Calculated properties

Calculations on gaseous CoCp(NCMe)⁺ (quartet, rearranged, cation of: (acetonitrile)(cyclopentadienyl)cobalt) with ωB97M-V//ωB97X-D3(BJ) (remark: the doublet is spin-contaminated, so the true gap may differ much) yield a doublet-state electronic energy with respect to the quartet state of 0.51 eV.